Calculated properties

Crystal  Space group  Case  Method  Remark  b(⁶¹Ni) (A∥ = a_iso + 2b) [MHz]
tetragonal SrTiO3  -  nickel on the titanium site, charge -2, spin 1, about C4h symmetry, nucleus: Ni with 6 O at 2.04 Å, part of the defect and with the most spin  r2SCAN on HSE06 geometries  transition-metal guests' couplings missed their lab check; some of the distortion may be the host's own; the orbital term is left out, and may be large  -0.03
3C-SiC  F-43m  Ni on Si's site, 3C polytype, charge +1, spin 1/2, about C3v symmetry, nucleus: Ni with 4 C at 1.92 to 1.93 Å, part of the defect and with the most spin  r2SCAN on HSE06 geometries  transition-metal guests' couplings missed their lab check; the orbital term is left out, and may be large  -41.3